First-principles data

rhombohedral KTbS₂(101̄4) covered by orthorhombic Ti₆Ge₅(011) was studied in r²SCAN+rVV10 with HSE06 band edges (remark: this method failed a lab check: a barrier's change between two metals on one substrate; 4f levels left out), where its Schottky barrier height for electrons equals 0.50 eV and its Schottky barrier height for holes equals 2.64 eV.
Fm-3m LaTe(100) on P63/m Si3N4(11-20) was studied in r²SCAN+rVV10 with HSE06 band edges (remark: this method failed a lab check: a barrier's change between two metals on one substrate), where its Schottky barrier height for electrons equals 2.44 eV and its Schottky barrier height for holes equals 3.35 eV.
Within r²SCAN+rVV10, monoclinic Bi₂Se₃O₁₀(110) grown on rhombohedral YOF(011̄2) is found to have an ideal work of separation of 0.60 J m-2, a minimum interfacial distance of 2.17 Å and an interface dipole of 0.76 eV.
amorphous Sc0.7Ca0.3O1.16N0.13 on GaN was studied in dielectric-dependent PBE0 (remark: a learned potential made the glass), where its calculated electronic band gap of the insulating layer equals 4.608 eV.